Calculated properties

compound & space group & system & functional & result \\
\hline
Ge$_2$NiPtTi$_2$ & No. 115 & - & DFT (r2SCAN) & a-axis lattice constant 4.073 Å; unit-cell parameter c 5.864 Å; mass density 8.448 g/cm³; mean distance to the closest neighbouring atom 2.476 Å \\
ordered InP$_{0.5}$As$_{0.5}$ & No. 156 & +2% (0001) biaxial strain & DFT-PBEsol & average volume per atom 27.5 Å³ per atom \\
Co$_7$Mo$_4$Ti$_2$ & No. 160 & - & DFT-PBEsol & D(E) averaged from about 0.4 eV below to about 0.4 eV above E$_F$ 1.254 states/eV per atom \\
ordered InSe$_{0.5}$S$_{0.5}$ & No. 31 & - & DFT-PBE & average volume per atom 27.7 Å³ per atom \\